Calculated properties

According to PET-OMat-S (machine-learned potential), an indium-for-aluminum substitution (In_Al) (site 1 of 2) in trigonal Ga₂AlP₃ (P3m1, #156) (1-in-8 replacement) has a substitution energy of 0.94 eV.
According to DFT-PBEsol, a bismuth-for-arsenic substitution (Bi_As) in orthorhombic Co₄AsSb₃ (Pmm2, #25) (1-in-4 replacement) has a substitution energy of 0.85 eV.
According to PET-OMat-S (machine-learned potential), an iridium-for-hafnium substitution (Ir_Hf) in CdI2-type HfS₂ (1-in-9 replacement) (remark: doubtful: it includes the strain energy of another functional's geometry) has a substitution energy of 4.53 eV.
At the DFT-HSE06 level, an indium-for-rhodium substitution (In_Rh) in tetragonal La₂IrRhP₂O₂ (P4̄m2, #115) (1-in-4 replacement) shows a substitution energy of 3.62 eV.
According to DFT-r2SCAN, a boron-for-carbon substitution (B_C) (next to 3 Mn and 3 Ti) in trigonal MnTi₃C₂As₂ (P3m1, #156) (1-in-8 replacement) has a substitution energy of 0.27 eV.
At the r²SCAN+D3(BJ) level, Sc substituting for Ti in Ag2Cu2TiS4 (I-42m) (1 in 4) shows a substitution energy of 0.44 eV.
According to DFT-HSE06, a nitrogen-for-carbon substitution (N_C) in tetragonal Ni₆In₂C (P4/mmm, #123) (1-in-4 replacement) has a substitution energy of -0.15 eV.
According to MACE-MPA-0 (machine-learned potential), Mo substituting for Ta in TaCo2Al (Fm-3m) (1 in 8) has a substitution energy of 1.01 eV.
At the DFT-HSE06 level, a lead-for-silicon substitution (Pb_Si) in hexagonal Sc₅Si₃ (P6₃/mcm, #193) (1-in-12 replacement) (remark: doubtful: it includes the strain energy of another functional's geometry) shows a substitution energy of 0.99 eV.
At the mBEEF level, Bi substituting for Ge (next to 3 Se and 3 Te) in Sn2Ge2SeTe3 (R3m) (1 in 8) (remark: doubtful: it includes the strain energy of another functional's geometry) shows a substitution energy of 0.29 eV.
According to mBEEF, Pb substituting for Ti in B11 TiAg (P4/nmm) (1 in 16) (remark: doubtful: it includes the strain energy of another functional's geometry) has a substitution energy of 0.69 eV.
According to DFT-HSE06, a cadmium-for-indium substitution (Cd_In) (next to 1 In and 11 Pd) in orthorhombic Pd₁₃In₃ (Amm2, #38) (1-in-6 replacement) has a substitution energy of 0.91 eV.
At the DFT-r2SCAN level, a carbon-for-selenium substitution (C_Se) (3-fold site) in rhombohedral Mo₃Se₄ (R3̄, #148) (1-in-16 replacement) shows a substitution energy of 2.87 eV.
According to DFT-HSE06, a nickel-for-aluminum substitution (Ni_Al) (4-fold site) in orthorhombic Sr₂Pt₄Al₃Si (C222, #21) (1-in-9 replacement) (remark: doubtful) has a substitution energy of 1.33 eV.
At the r²SCAN-L level, a cadmium-for-silicon substitution (Cd_Si) in beta-WSi₂ (1-in-18 replacement) (remark: doubtful: it includes the strain energy of another functional's geometry) shows a substitution energy of 1.79 eV.
According to DFT-PBEsol, a gallium-for-lead substitution (Ga_Pb) in orthorhombic PbO₂ (Pnma, #62) (1-in-8 replacement) has a substitution energy of -0.17 eV.
At the optPBE-vdW level, a germanium-for-silicon substitution (Ge_Si) (6-fold site) in rhombohedral TiCoSi₄ (R3̄m, #166) (1-in-16 replacement) (remark: doubtful: it includes the strain energy of another functional's geometry) shows a substitution energy of 0.53 eV.
At the DFT-HSE06 level, a vanadium-for-titanium substitution in tetragonal TiAl₂ (I4₁/amd, #141) (1-in-8 replacement) (remark: doubtful: it includes the strain energy of another functional's geometry) shows a substitution energy of 0.77 eV.
According to r²SCAN+D3(BJ), Rb substituting for Ba in BaCaO2 (Pnma) (1 in 8) (remark: doubtful: it includes the strain energy of another functional's geometry) has a substitution energy of 4.15 eV.
According to MACE-MPA-0 (machine-learned potential), Na substituting for Co in Co2B (I4/mcm) (1 in 16) has a substitution energy of 3.19 eV.
According to MACE-MPA-0 (machine-learned potential), a bromine-for-chlorine substitution (Br_Cl) in cubic CuH₃NCl (I2₁3, #199) (1-in-8 replacement) has a substitution energy of 0.38 eV.
According to DFT-HSE06, a nitrogen-for-carbon substitution (N_C) (site 3 of 3) in rhombohedral Hf₄NbC₅ (R3̄m, #166) (1-in-20 replacement) (remark: doubtful: it includes the strain energy of another functional's geometry) has a substitution energy of -1.31 eV.
According to BEEF-vdW, P substituting for O (site 4 of 5) in LiHFeAsO5 (P-1) (1 in 20) (remark: not the ground state; doubtful: it includes the strain energy of another functional's geometry) has a substitution energy of 4.12 eV.
At the DFT (LDA) level, an aluminum-for-magnesium substitution (Al_Mg) in tetragonal Mg₂In₉Sn (P4/mmm, #123) (1-in-4 replacement) (remark: doubtful: it includes the strain energy of another functional's geometry) shows a substitution energy of 0.68 eV.